Computed values

Ti8AlVC3N3 [No. 156] / PBEsol (remark: doubtful: it includes the strain energy of another functional's geometry) / formation energy referenced to the P3m1 phases of Ti8Al2C3N3 and Ti8V2C3N3 0.207 meV atom⁻¹